DFT results

* amorphous indium gallium zinc oxide with an atomic ratio of In:Ga:Zn = 2:2:1, Zn atom (bonded to 5 O at 1.98 to 2.27 Å), pristine structure from quench run 4: HSE06 on r²SCAN geometries (remark: such values missed their lab check; a learned potential made the glass) quadrupole coupling C_Q of ⁶⁷Zn -17.4 MHz
* a-InGaZnO<sub>4</sub> model prepared by cooling at 270 K/ps, Zn atom (bonded to 4 O; 3.85 Å from the defect) at an O vacancy holding one H (charge +1; as H on metal; the missing O was bonded to 2 In and 1 Ga; nearest metals Ga at 1.5 Å, In at 2.2 Å, In at 2.7 Å, Ga at 3.5 Å and Ga at 3.6 Å): r2SCAN (remark: such values missed their lab check; a learned potential made the glass; the sign means little, as η is near 1) quadrupole coupling C_Q of ⁶⁷Zn 12.7 MHz, field-gradient asymmetry η 0.97
* amorphous In-Ga-Zn oxide (In:Ga:Zn = 1:1:4), Zn atom (bonded to 4 O at 1.88 to 2.07 Å), defect-free, quenched sample 2: HSE06 on r²SCAN geometries (remark: such values missed their lab check; a learned potential made the glass) quadrupole coupling C_Q of ⁶⁷Zn 21.7 MHz
* amorphous indium gallium zinc oxide with an atomic ratio of In:Ga:Zn = 1:1:2, Zn atom (bonded to 4 O at 1.93 to 2.04 Å) (the higher in coupling of 2 such), pristine structure from quench run 4: LAK on r²SCAN geometries (remark: such values missed their lab check; a learned potential made the glass) quadrupole coupling C_Q of ⁶⁷Zn 14.5 MHz
* amorphous In-Ga-Zn oxide (In:Ga:Zn = 3:1:2), Zn atom (bonded to 4 O; to 5 O without the defect; 3.53 Å from the defect) at an O vacancy (charge +2; the missing O was bonded to 2 In and 1 Ga; nearest metals In at 2.2 Å, In at 2.5 Å, Ga at 3.0 Å, Ga at 3.1 Å and In at 3.3 Å): LAK on r²SCAN geometries (remark: such values missed their lab check; a learned potential made the glass; includes a lasting rearrangement of the glass) quadrupole coupling C_Q of ⁶⁷Zn -27.8 MHz
* non-crystalline In-Zn oxide of metal composition In:Zn = 1:5, Zn atom (bonded to 5 O; 3.74 Å from the defect) at an O vacancy holding one H (charge +1; as H on metal; the missing O was bonded to 4 Zn; nearest metals Zn at 1.8 Å, Zn at 1.8 Å, Zn at 2.4 Å, Zn at 2.9 Å and Zn at 3.1 Å): HSE06 on r²SCAN geometries (remark: such values missed their lab check; a learned potential made the glass) quadrupole coupling C_Q of ⁶⁷Zn 15.8 MHz
* amorphous In-Ga-Zn oxide (In:Ga:Zn = 4:2:3), Zn atom (bonded to 4 O at 1.86 to 2.13 Å), defect-free, quenched sample 6: r²SCAN with semicore states (remark: such values missed their lab check; a learned potential made the glass) quadrupole coupling C_Q of ⁶⁷Zn 30.9 MHz
* amorphous indium gallium zinc oxide with an atomic ratio of In:Ga:Zn = 2:1:3, Zn atom (bonded to 4 O; 3.68 Å from the defect) at interstitial H (charge -1; as a hydroxyl; nearest metals Zn at 2.4 Å, Zn at 2.5 Å, In at 2.6 Å, In at 2.6 Å and In at 2.7 Å): LAK on r²SCAN geometries (remark: such values missed their lab check; a learned potential made the glass; metals trap two of the electrons, and in HSE06 such forms are almost never as stable as charge +1; includes a lasting rearrangement of the glass) quadrupole coupling C_Q of ⁶⁷Zn 15.7 MHz
* non-crystalline In-Zn oxide of metal composition In:Zn = 1:3, Zn atom (bonded to 4 O at 1.93 to 2.04 Å), pristine structure from quench run 3: HSE06 on r²SCAN geometries (remark: such values missed their lab check; a learned potential made the glass) quadrupole coupling C_Q of ⁶⁷Zn 23.4 MHz
* amorphous indium gallium zinc oxide with an atomic ratio of In:Ga:Zn = 1:3:2, Zn atom (bonded to 4 O; 3.94 Å from the defect) at interstitial H (charge -1; as a hydroxyl; nearest metals Zn at 2.6 Å, In at 2.6 Å, In at 2.7 Å, Ga at 3.0 Å and Ga at 3.1 Å): HSE06 on r²SCAN geometries (remark: such values missed their lab check; a learned potential made the glass; metals trap two of the electrons, and in HSE06 such forms are almost never as stable as charge +1) quadrupole coupling C_Q of ⁶⁷Zn 24.6 MHz
* non-crystalline In-Zn oxide of metal composition In:Zn = 2:1, Zn atom (bonded to 4 O; 2.74 Å from the defect) at interstitial H (charge -1; as H on metal; nearest metals Zn at 1.7 Å, In at 2.0 Å, Zn at 2.7 Å, In at 2.8 Å and In at 3.2 Å): r2SCAN (remark: such values missed their lab check; a learned potential made the glass; usually not the lowest form at this charge) quadrupole coupling C_Q of ⁶⁷Zn 32.7 MHz, field-gradient asymmetry η 0.56
* non-crystalline Ga-Zn oxide of metal composition Ga:Zn = 1:5, Zn atom (bonded to 4 O; 3.53 Å from the defect) at an O vacancy holding one H (charge +1; as H on metal; the missing O was bonded to 4 Zn; nearest metals Zn at 1.8 Å, Zn at 1.9 Å, Zn at 1.9 Å, Zn at 2.7 Å and Ga at 3.8 Å): LAK on r²SCAN geometries (remark: such values missed their lab check; a learned potential made the glass) quadrupole coupling C_Q of ⁶⁷Zn -16.2 MHz
* amorphous In-Ga-Zn oxide (In:Ga:Zn = 2:1:1), Zn atom (bonded to 4 O at 1.89 to 2.25 Å), defect-free, quenched sample 7: r2SCAN (remark: such values missed their lab check; a learned potential made the glass) quadrupole coupling C_Q of ⁶⁷Zn -34.2 MHz, field-gradient asymmetry η 0.55
* non-crystalline In-Zn oxide of metal composition In:Zn = 1:1, Zn atom (bonded to 4 O; 3.83 Å from the defect) at an O vacancy (charge 0; the missing O was bonded to 3 In and 1 Zn; nearest metals Zn at 1.9 Å, In at 2.1 Å, In at 2.2 Å, In at 2.7 Å and Zn at 3.3 Å): r2SCAN (remark: such values missed their lab check; a learned potential made the glass; the structure isn't a minimum in HSE06; it may ionize in a larger cell) quadrupole coupling C_Q of ⁶⁷Zn 29.0 MHz, field-gradient asymmetry η 0.24
* amorphous indium gallium zinc oxide with an atomic ratio of In:Ga:Zn = 1:3:6, Zn atom (bonded to 4 O; 3.33 Å from the defect) at interstitial H (charge -1; as H on metal; nearest metals Zn at 1.7 Å, In at 1.8 Å, In at 2.7 Å, Zn at 3.3 Å and In at 3.4 Å): r2SCAN (remark: such values missed their lab check; a learned potential made the glass; usually not the lowest form at this charge) quadrupole coupling C_Q of ⁶⁷Zn 31.8 MHz, field-gradient asymmetry η 0.15
* amorphous indium gallium zinc oxide with an atomic ratio of In:Ga:Zn = 2:1:2, Zn atom (bonded to 5 O; to 4 O without the defect; 2.70 Å from the defect) at interstitial H (charge -1; as a hydroxyl; nearest metals Ga at 2.3 Å, In at 2.4 Å, In at 2.6 Å, Zn at 2.7 Å and In at 2.9 Å): LAK on r²SCAN geometries (remark: such values missed their lab check; a learned potential made the glass; metals trap two of the electrons, and in HSE06 such forms are almost never as stable as charge +1; the sign means little, as η is near 1) quadrupole coupling C_Q of ⁶⁷Zn 17.0 MHz
* amorphous indium gallium zinc oxide with an atomic ratio of In:Ga:Zn = 5:1:3, Zn atom (bonded to 4 O; to 5 O without the defect; 2.50 Å from the defect) at an O vacancy (charge +2; the missing O was bonded to 2 In and 2 Zn; nearest metals In at 2.4 Å, Zn at 2.5 Å, Zn at 2.5 Å, In at 2.7 Å and Zn at 3.0 Å): LAK on r²SCAN geometries (remark: such values missed their lab check; a learned potential made the glass) quadrupole coupling C_Q of ⁶⁷Zn 38.1 MHz